With DFT-r2SCAN, we obtain for W substituting for V in D022 VPd3 [I4/mmm] (1 in 8) a lattice parameter along the a axis of 3.852 Å, a unit-cell parameter c of 7.825 Å, a ⟨dNN⟩ (dopant site, 12-fold coordination) of 2.730 Å and a change in cell volume per atom of 0.574 %. Calculations on Ru substituting for Fe (site 1 of 5) in Mn2Fe9Co [P-6m2] (11.1% Ru) with PBEsol+SOC (remark: not the ground state) yield a DOS near EF (about ±0.4 eV) of 1.577 states/eV per atom, a cell spin magnetic moment of 27.61 μ_B, a max. atomic spin moment ms of 2.989 μ_B and a maximum on-site orbital magnetic moment (absolute value) of 0.085 μ_B. Calculations on Zr₅NbC₆ [C2/m, No. 12] with optPBE-vdW (remark: doubtful: it includes the strain energy of another functional's geometry) yield a formation enthalpy of -0.96 eV atom⁻¹. Calculations on cobalt on the nickel site in La₂Ni₂Ga [P4/mbm, No. 127] (1 in 12) with DFT-r2SCAN yield a lattice parameter along the a axis of 7.348 Å, a unit-cell parameter c of 3.908 Å, a ⟨dNN⟩ (dopant site, 9-fold coordination) of 2.849 Å and a change in cell volume per atom of -0.135 %.